First-principles data

Calculations on the (010) surface of InSc2BN4 [Cm] (5.2 Å film) with PBE (remark: doubtful: the cells may differ in a second way, such as a distortion that only some of them made, so their differences needn't come from the stated change) yield an electron affinity of 3.27 eV.
Calculations on the (100) facet of HfSnO4 [P-42_1m] (7.3 Å thick) with PBE yield an electron affinity of 5.46 eV.
Calculations on a sheet of rhombohedral MoS2 (thickness 1 layer) with HSE06@PBE yield an electron affinity of 3.66 eV. Experiment gives MoS2 (P63/mmc) an electron affinity of 4 eV.
With PBE+D3(BJ), we obtain for a sheet of BiSbSTe2 [R3m] (3 layers thick) (remark: doubtful) an electron affinity of 4.02 eV.
Calculations on a sheet of InS [P63/mmc] (4 layers) with HSE06 yield an electron affinity of 4.43 eV.
With PBEsol, we obtain for the (100) surface of Ge4Si [C2/m] (17.2 Å film, hydrogen-capped) an electron affinity of 3.77 eV.
With BLYP+D3(BJ), we obtain for the (010) facet of CuTe2Br [P2_1/c] (12.0 Å thick) an electron affinity of 4.97 eV.
Calculations on the (010) surface of SnSiO4 [Cmmm] (6.5 Å film) with PBE+D3(BJ) yield an electron affinity of 5.86 eV.
With B3LYP, we obtain for the (11-20) surface of Al2AsBi [P3m1] (10.7 Å film) an electron affinity of 3.28 eV.
Calculations on the (100) facet of InAgTe2 [P-42_1m] (3.7 Å thick) with r2SCAN+D3(BJ) yield an electron affinity of 4.46 eV.
With HSE06@PBE, we obtain for the (11-20) facet of CsKBr2 [P-3m1] (9.4 Å thick) an electron affinity of 1.45 eV.
With PBE0@PBE, we obtain for the (10-10) facet of wurtzite BN (8.8 Å thick) an electron affinity of 1.65 eV. As measured, BN (cubic, F-43m) has an electron affinity of -0.3 eV.
Calculations on a sheet of Mo2TeS3 [Cm] (2 layers) with PBE0@PBE (remark: doubtful) yield an electron affinity of 2.94 eV.
With PBE, we obtain for the (11-20) facet of CdHgSSe [R3m] (8.5 Å thick) an electron affinity of 4.59 eV.
With r2SCAN+rVV10, we obtain for a sheet of InGaTe2 [P6_3mc] (thickness 1 layer) (remark: doubtful) an electron affinity of 3.82 eV.
With r2SCAN, we obtain for a sheet of Sb2Te3 [R-3m] (thickness 1 layer) an electron affinity of 4.03 eV.
Calculations on a sheet of MgCd2Cl6 [P-31m] (3 layers thick) with PBEsol+D3(BJ) yield an electron affinity of 4.10 eV.
With HSE06@PBE, we obtain for a sheet of Janus SnSSe [P3m1] (4 layers) (remark: doubtful) an electron affinity of 5.77 eV.
Calculations on the (111) surface of K2S [Fm-3m] (12.9 Å film) with r2SCAN yield an electron affinity of 0.78 eV.
With PBE, we obtain for the (0001) facet of SnO2 [P3_221] (10.6 Å thick) an electron affinity of 5.67 eV. Measurements on SnO2 (P42/mnm) find an electron affinity of 4.8 eV.
Calculations on the (100) facet of BaBiO2Br [I4mm] (8.1 Å thick) with PBE yield an electron affinity of 2.72 eV.
Calculations on the (010) facet of TeO2 [P2_12_12_1] (9.9 Å thick) with PBE yield an electron affinity of 2.21 eV.
Calculations on a sheet of As2Te3 [C2/m] (1 layer) with HSE06@PBE yield an electron affinity of 3.94 eV.
Calculations on the (010) facet of Al4P2AsSb [Cm] (6.1 Å thick) with PBEsol yield an electron affinity of 5.12 eV.
Calculations on the (001) facet of rutile-type MgF2 (9.3 Å thick) with PBE0@PBE yield an electron affinity of 1.27 eV.
With HSE06+D3(BJ), we obtain for the (010) facet of SnGeSiN4 [P2_1/m] (7.8 Å thick) an electron affinity of 5.11 eV.
Calculations on the (100) surface of Cd4HgS5 [I-4m2] (8.4 Å film) with PBE yield an electron affinity of 4.53 eV.
Calculations on a sheet of BiP2V3C6 with LDA (remark: doubtful) yield an electron affinity of 5.94 eV.
Calculations on the (10-10) facet of Mg2CdZn3O6 [P31m] (9.9 Å thick) with PBEsol yield an electron affinity of 4.20 eV.
With PBEsol, we obtain for the (10-10) facet of 4H-SiC (10.7 Å layer with hydrogen surface passivation) an electron affinity of 2.52 eV.
With r2SCAN, we obtain for a sheet of Sn2Pt2Se3S5 (remark: doubtful) an electron affinity of 4.83 eV.
With LAK, we obtain for the (11-20) surface of MgCd3ZnTe5 [R3m] (4.5 Å film) an electron affinity of 3.07 eV.